Computed values

According to optB86b-vdW on r2SCAN geometries, vacancy-assisted Ir migration in TaC (space group Fm-3m) (on Ta's site, paired with a vacancy of Ta) (remark: not checked against measurements) has a solute–vacancy binding energy (positive = attractive) of 0.38 eV.
According to RPBE on r2SCAN geometries, vacancy-assisted Ge migration in Ni2Si (space group Pnma) (on Ni's site, paired with a vacancy of Ni, axes b < a < c) (remark: not checked against measurements) has a solute–vacancy binding energy (positive = attractive) of 0.31 eV.
At the RPBE on r2SCAN geometries level, Ge migration by the vacancy mechanism in HfN (space group Fm-3m) (on Hf's site, paired with a vacancy of Hf) (remark: not checked against measurements) shows a solute–vacancy binding energy (positive = attractive) of 0.06 eV.
According to r2SCAN, vacancy-assisted Re migration in ZrB2 (space group P6/mmm) (on Zr's site, paired with a vacancy of Zr) (remark: not checked against measurements; may not be converged with the cell's size) has a solute–vacancy binding energy (positive = attractive) of 0.82 eV.
According to RPBE on r2SCAN geometries, vacancy-assisted Zr migration in IrSi (space group Pnma) (on Ir's site, paired with a vacancy of Ir, axes b < a < c) (remark: not checked against measurements; may not be converged with the cell's size) has a solute–vacancy binding energy (positive = attractive) of 0.34 eV.
According to optB86b-vdW on r2SCAN geometries, Sn migration by the vacancy mechanism in HfB2 (space group P6/mmm) (on Hf's site, paired with a vacancy of Hf) (remark: not checked against measurements; may not be converged with the cell's size) has a solute–vacancy binding energy (positive = attractive) of 0.55 eV.
At the optB86b-vdW on r2SCAN geometries level, vacancy-assisted Ga migration in Ru2Al3 (space group I4/mmm) (on Al's site, paired with a vacancy of Al) (remark: not checked against measurements) shows a solute–vacancy binding energy (positive = attractive) of 0.06 eV.
According to PBEsol on r2SCAN geometries, Ir migration by the vacancy mechanism in MoP (space group P-6m2) (on Mo's site, paired with a vacancy of Mo) (remark: not checked against measurements; a structure wasn't relaxed in its final electronic state) has a solute–vacancy binding energy (positive = attractive) of 0.31 eV.
According to optB86b-vdW on r2SCAN geometries, vacancy-assisted Cr migration in Ti5Si3 (space group P63/mcm) (on Ti's site, paired with a vacancy of Ti) (remark: not checked against measurements) has a solute–vacancy binding energy (positive = attractive) of 0.03 eV.
At the r2SCAN level, vacancy-assisted Os migration in TaSi2 (space group P6222) (on Ta's site, paired with a vacancy of Ta) (remark: not checked against measurements) shows a solute–vacancy binding energy (positive = attractive) of 0.45 eV.
According to RPBE on r2SCAN geometries, vacancy-assisted Cd migration in WC (space group P-6m2) (on W's site, paired with a vacancy of W) (remark: not checked against measurements) has a solute–vacancy binding energy (positive = attractive) of 1.02 eV.
At the PBEsol on r2SCAN geometries level, vacancy-assisted K migration in Re (space group P63/mmc) (on Re's site, paired with a vacancy of Re) (remark: not checked against measurements; may not be converged with the cell's size) shows a solute–vacancy binding energy (positive = attractive) of 1.85 eV.
At the PBEsol on r2SCAN geometries level, Zr migration by the vacancy mechanism in RuTi (space group Pm-3m) (starting from Zr on Ru's site and a vacancy of Ru, whose lowest pair has Zr moved to Ti's site) (remark: not checked against measurements; a structure wasn't relaxed in its final electronic state; may not be converged with the cell's size; the host rearranges differently round the pair and the lone vacancy) shows a solute–vacancy binding energy (positive = attractive) of 0.47 eV.
According to RPBE on r2SCAN geometries, Ca migration by the vacancy mechanism in V2AlC (space group P63/mmc) (on Al's site, paired with a vacancy of Al) (remark: not checked against measurements) has a solute–vacancy binding energy (positive = attractive) of 0.11 eV.
According to r2SCAN, vacancy-assisted Sb migration in CuAl2 (space group I4/mcm) (on Al's site, paired with a vacancy of Al) (remark: not checked against measurements) has a solute–vacancy binding energy (positive = attractive) of 0.31 eV.
According to r2SCAN, vacancy-assisted Be migration in MoN (space group Pnma) (on Mo's site, paired with a vacancy of Mo, axes b < c < a) (remark: not checked against measurements; the perfect host can distort, which makes this less sure; a structure wasn't relaxed in its final electronic state) has a solute–vacancy binding energy (positive = attractive) of 1.17 eV.
At the optB86b-vdW on r2SCAN geometries level, vacancy-assisted Ca migration in RuAl (space group Pm-3m) (on Ru's site, paired with a vacancy of Ru) (remark: not checked against measurements) shows a solute–vacancy binding energy (positive = attractive) of 0.33 eV.
At the r2SCAN level, vacancy-assisted Ti migration in OsAl (space group Pm-3m) (on Al's site, paired with a vacancy of Al) (remark: not checked against measurements; in the lowest pair an atom of Os has filled the Al vacancy and left its own site empty) shows a solute–vacancy binding energy (positive = attractive) of -0.03 eV.
According to r2SCAN, vacancy-assisted Zr migration in TaN (space group P-62m) (on Ta's site, paired with a vacancy of Ta) (remark: not checked against measurements; may not be converged with the cell's size) has a solute–vacancy binding energy (positive = attractive) of -0.20 eV.
According to optB86b-vdW on r2SCAN geometries, vacancy-assisted Re migration in VN (space group P-6m2) (on V's site, paired with a vacancy of V) (remark: not checked against measurements) has a solute–vacancy binding energy (positive = attractive) of 0.50 eV.
According to optB86b-vdW on r2SCAN geometries, vacancy-assisted Co migration in Mo3Si (space group Pm-3n) (on Mo's site, paired with a vacancy of Mo) (remark: not checked against measurements) has a solute–vacancy binding energy (positive = attractive) of 0.24 eV.
At the PBEsol on r2SCAN geometries level, vacancy-assisted Ga migration in Mo3Al (space group Pm-3n) (starting from Ga on Mo's site and a vacancy of Mo, whose lowest pair has Ga moved to Al's site) (remark: not checked against measurements; the host rearranges differently round the pair and the lone vacancy) shows a solute–vacancy binding energy (positive = attractive) of 1.14 eV.
At the optB86b-vdW on r2SCAN geometries level, vacancy-assisted Au migration in W2C (space group P-31m) (on W's site, paired with a vacancy of W) (remark: not checked against measurements) shows a solute–vacancy binding energy (positive = attractive) of 0.57 eV.
According to RPBE on r2SCAN geometries, vacancy-assisted Sb migration in RuSi (space group Pm-3m) (on Si's site, paired with a vacancy of Si) (remark: not checked against measurements) has a solute–vacancy binding energy (positive = attractive) of 0.51 eV.
According to PBEsol on r2SCAN geometries, vacancy-assisted Hf migration in IrO2 (space group P42/mnm) (on Ir's site, paired with a vacancy of Ir) (remark: not checked against measurements; a structure wasn't relaxed in its final electronic state) has a solute–vacancy binding energy (positive = attractive) of 0.14 eV.
At the optB86b-vdW on r2SCAN geometries level, vacancy-assisted Be migration in TiN (space group Fm-3m) (on Ti's site, paired with a vacancy of Ti) (remark: not checked against measurements) shows a solute–vacancy binding energy (positive = attractive) of 0.10 eV.
At the r2SCAN level, vacancy-assisted Pt migration in MoC (space group P-6m2) (on Mo's site, paired with a vacancy of Mo) (remark: not checked against measurements) shows a solute–vacancy binding energy (positive = attractive) of 0.80 eV.
At the PBEsol on r2SCAN geometries level, Sc migration by the vacancy mechanism in WSi2 (space group I4/mmm) (on W's site, paired with a vacancy of W) (remark: not checked against measurements; may not be converged with the cell's size) shows a solute–vacancy binding energy (positive = attractive) of 0.12 eV.
According to PBEsol on r2SCAN geometries, vacancy-assisted vanadium migration in MoSi2 (space group I4/mmm) (on Mo's site, paired with a vacancy of Mo) (remark: not checked against measurements; may not be converged with the cell's size) has a solute–vacancy binding energy (positive = attractive) of 0.01 eV.
According to optB86b-vdW on r2SCAN geometries, vacancy-assisted Al migration in RhSi (space group Pnma) (on Si's site, paired with a vacancy of Si, axes b < a < c) (remark: not checked against measurements) has a solute–vacancy binding energy (positive = attractive) of 0.06 eV.
At the PBEsol on r2SCAN geometries level, vacancy-assisted Al migration in TiSi2 (space group Cmcm) (on Si's site, paired with a vacancy of Si, axes a < c < b) (remark: not checked against measurements) shows a solute–vacancy binding energy (positive = attractive) of -0.07 eV.
At the optB86b-vdW on r2SCAN geometries level, vacancy-assisted Ca migration in NiAl (space group Pm-3m) (on Al's site, paired with a vacancy of Al) (remark: not checked against measurements; in the lowest pair an atom of Ni has filled the Al vacancy and left its own site empty) shows a solute–vacancy binding energy (positive = attractive) of 0.64 eV.